{"compound": "cubic Y2O3", "space_group": "Ia-3", "system": "F on O's site, charge +1, atom: Y with 5 O at 2.19 to 2.31 Å and 1 F at 2.39 Å, 2.4 Å from the defect", "method": "r2SCAN ΔSCF", "remark": "such values missed their lab check, which had only other elements", "Y 3d binding energy shift with respect to the corresponding site in the pristine bulk [eV]": 0.58, "ΔE_B(Y 3d) relative to the perfect-crystal Y site average [eV]": 0.55, "initial-state contribution to the Y 3d core-level shift relative to the same site in the perfect crystal [eV]": 0.54, "final-state term of the Y 3d CLS (referenced to the equivalent site in the defect-free bulk) [eV]": 0.04}
{"compound": "amorphous SiO2 with an amorphous Y2O3 overlayer", "system": "Y atom (bonded to 8 O at 2.11 to 2.94 Å; 0.5 Å into the amorphous Y2O3 from the interface) in a stack", "method": "r2SCAN ΔSCF on HSE06 geometries", "remark": "atoms' shifts narrowly missed their lab check; one small model of the interface", "Y 3d core-level shift with respect to the mean binding energy in the a-Y2O3 interior [eV]": 0.71}